Formula, System, Method, Remark, Result
"missing O atom with N added, near the boundary of amorphous HfO2 on amorphous In2O3", 1.0 Å into the amorphous HfO2 from interface 1, HSE06 hybrid DFT, one site in one model; this method missed its lab check, "isotropic N-14 hyperfine coupling constant of the atom with the largest spin density, charge state +2 26.3 MHz"
"missing O atom with N added, near the boundary of amorphous HfO2 on amorphous InGaZn4O7", 2.7 Å into the amorphous InGaZn4O7 from interface 1, HSE06 hybrid DFT, one site in one model; this method missed its lab check, "isotropic N-14 hyperfine coupling constant of the atom with the largest spin density, charge state +2 41.5 MHz"
oxygen vacancy after NH addition in the near-interface region of an all-amorphous SiO2-on-InGaZnO4 stack (model #2), 2.3 Å into the amorphous InGaZnO4 from interface 1, HSE06 hybrid DFT, one site in one model; the passivant doesn't stay bonded at the defect; this method missed its lab check, "isotropic N-14 hyperfine coupling constant of the atom with the largest spin density, charge state +1 31.2 MHz"
"missing O atom with N added, near the boundary of amorphous Al2O3 on amorphous InGaZnO4", 1.2 Å into the amorphous Al2O3 from interface 1, HSE06 hybrid DFT, one site in one model; this method missed its lab check, "isotropic N-14 hyperfine coupling constant of the atom with the largest spin density, charge state +2 24.5 MHz"